Computed values

We ran DFT (PBEsol) on monoclinic Ca4Mg2Co3Rh (space group C2) and found that its average distance from Rh to its 3 nearest neighbors is 2.570 Å and its average distance from Co to its 3 nearest neighbors is 2.512 Å.